Crystal, System, Method, Remark, "Solute segregation energy, referenced to a substitutional site in bulk Rh (negative values favour segregation) [eV]"
Nb at the fcc Rh Σ5 (210)[001] symmetric tilt GB, "solute swapped for a Rh atom 1.9 Å from the plane of the boundary, one per 0.81 nm² of boundary area", r²SCAN, this method missed its lab check, -0.10